Calculated properties

CuAgN2C2O2 (P-1) was studied in vdW-DF (remark: doubtful: the cell and its end members may not have kept one structure), where its energy relative to the composition-weighted average of AgNCO and CuNCO in their Cmcm forms equals -9.739 meV atom⁻¹.